{"compound": "PdPtTe4(110) surface", "space_group": "C2/m, no. 12", "system": "11.9 Å thick film", "method": "r2SCAN", "work function [eV]": 4.8}
{"compound": "AgGe2Hf(100) surface", "space_group": "P4/nmm, no. 129", "system": "9.6 Å thick film", "method": "PBEsol", "work function [eV]": 4.5}
{"compound": "Cd2GeSiP4", "space_group": "I-4", "system": "S substituting for P, 1 in 20", "method": "PET-OMat-S (machine-learned potential)", "substitution energy [eV]": -0.1}
{"compound": "GaIn2N3", "space_group": "P-4m2, no. 115", "system": "neutral V_In center (site 2 of 3), simulation box of 48 atoms", "method": "PBEsol", "net spin moment of the cell [μB]": 2.933, "largest spin moment on one atom [μB]": 0.583}
{"compound": "AsBa2GaSn(010) surface", "space_group": "P2_1/m, no. 11", "system": "9.2 Å thick film", "method": "r2SCAN", "ionization potential [eV]": 3.2}
{"compound": "AgSn2Bi", "space_group": "Cmcm", "method": "GAM", "remark": "doubtful: it includes the strain energy of another functional's geometry", "formation energy [eV per atom]": 0.1}
{"compound": "Se8Sn3Te", "space_group": "R-3m, no. 166", "system": "2D form, thickness 1 layer", "method": "TM", "electron affinity [eV]": 5.1}
{"compound": "Mo8TaW2", "space_group": "C2/m, no. 12", "method": "EV93", "density of states within about 0.4 eV of the Fermi level [states/eV per atom]": 0.540}
{"compound": "AsCa2H(100) surface", "space_group": "P4/nmm, no. 129", "system": "10.9 Å thick film", "method": "r2SCAN", "ionization potential [eV]": 3.0}
{"compound": "BiY5Zn2", "space_group": "I4/mcm, no. 140", "system": "Zr_Y center (14-fold site), substitution level 1/20", "method": "PBEsol", "density of states within about 0.4 eV of the Fermi level [states/eV per atom]": 0.988}
{"compound": "ordered Ga0.5Al0.5P0.5Sb0.5", "space_group": "Pm, no. 6", "system": "neutral Sb_P center (site 3 of 3), simulation box of 24 atoms", "method": "HSE03", "calculated widest gap near the Fermi level [eV]": 0.487, "calculated gap between filled and empty levels [eV]": 0.487}
{"compound": "Hf2Mo3N6Ti", "space_group": "P1, no. 1", "system": "neutral V_Mo center (site 3 of 3), simulation box of 36 atoms", "method": "optPBE-vdW", "density of states within about 0.4 eV of the Fermi level [states/eV per atom]": 0.335}